With r2SCAN, we obtain for O substituting for P in Al4PAs3 (R3m) (1 in 4) an energy of substitution of -1.17 eV.
With PET-OMAD-S (machine-learned potential), we obtain for Ga_Sn in SnGe6Si (P3m1, No. 156) (1 in 4) an energy of substitution of -0.25 eV.
Calculations on Al_In in Sc2InN3 (P-3m1, No. 164) (1 in 6) with SevenNet-0+D3(BJ) (machine-learned potential) yield an energy of substitution of -2.38 eV.
Calculations on Si_Ga in InGaAlBSb4 (Cm, No. 8) (1 in 4) with r2SCAN yield an energy of substitution of 1.22 eV.
With PBEsol, we obtain for Al_Sn (next to 6 Se) in Pb4Sn3S2Se5 (C2, No. 5) (1 in 6) (remark: doubtful) an energy of substitution of 0.12 eV.
With r2SCAN, we obtain for Mn substituting for Si (next to 4 Si) in Si5C3 (P-43m) (1 in 20) an energy of substitution of 2.47 eV.
Calculations on Ge_As (site 1 of 3) in Nb6As5P (C2, No. 5) (1 in 15) with PBE (remark: doubtful: it includes the strain energy of another functional's geometry) yield an energy of substitution of 0.89 eV.
Calculations on Hg_In in InGa3Al2N6 (P-4m2, No. 115) (1 in 4) with PBE yield an energy of substitution of 2.92 eV.
With PBE, we obtain for Mn_Ti in SiTiN2 (R-3m, No. 166) (1 in 7) an energy of substitution of 2.37 eV.
Calculations on Ta_Nb in NbP (I4_1md, No. 109) (1 in 18) with LDA (remark: doubtful: it includes the strain energy of another functional's geometry) yield an energy of substitution of 0.11 eV.
Calculations on P_Si (site 4 of 5) in Sn3Si5 (P3m1, No. 156) (1 in 20) with LDA (remark: doubtful: it includes the strain energy of another functional's geometry) yield an energy of substitution of -0.09 eV.
Calculations on Br_S (next to 3 Sb) in SbNbS4 (P-6m2, No. 187) (1 in 16) with r2SCAN+D3(BJ)-ATM+SOC (remark: doubtful: it includes the strain energy of another functional's geometry) yield an energy of substitution of -0.98 eV.
Calculations on Au_Ni in NiIn2 (I4/mcm, No. 140) (1 in 8) with PBEsol yield an energy of substitution of 0.09 eV.
With MACE-MPA-0 (machine-learned potential), we obtain for C_Ge (site 1 of 2) in SnGeTe2 (R3m, No. 160) (1 in 8) an energy of substitution of 4.05 eV.
Calculations on Ga substituting for Al in zinc-blende AlAs (F-43m) (1 in 27) with MACE-MPA-0 (machine-learned potential) yield an energy of substitution of 0.27 eV.
Calculations on In_Ge in ilmenite-type ZnGeO3 (R-3, No. 148) (1 in 8) with PBEsol yield an energy of substitution of 2.87 eV.
Calculations on Zn substituting for Al in Al2Cu (P-3m1) (1 in 18) with optB88-vdW (remark: doubtful: it includes the strain energy of another functional's geometry) yield an energy of substitution of 0.28 eV.
With r2SCAN, we obtain for Sb_Zn in ZnSiAs2 (R3m, No. 160) (1 in 7) (remark: doubtful: it includes the strain energy of another functional's geometry) an energy of substitution of 2.29 eV.
Calculations on W_Ti in TiAl (P-6m2, No. 187) (1 in 18) with r2SCAN (remark: doubtful: it includes the strain energy of another functional's geometry) yield an energy of substitution of 0.12 eV.
Calculations on Be_Ga (site 4 of 6) in Ga6PAs5 (P3m1, No. 156) (1 in 18) with PBE (remark: doubtful) yield an energy of substitution of 0.77 eV.
With PET-OMat-S (machine-learned potential), we obtain for Ga substituting for Ag (9-fold site) in MgYAg (P31m) (1 in 9) an energy of substitution of -0.71 eV.
With PBE, we obtain for Zr_Bi (site 2 of 2) in a sheet of Bi2InSbS2Te4 (1 in 4) (remark: doubtful: it includes the strain energy of another functional's geometry) an energy of substitution of -2.18 eV.
Calculations on B_C in HfWCN (P3m1, No. 156) (1 in 9) with PET-MAD-S 1.6 (machine-learned potential) yield an energy of substitution of 0.75 eV.
Calculations on P_C (next to 1 Si) in HfSiC2 (P3m1, No. 156) (1 in 16) with PBE yield an energy of substitution of 1.75 eV.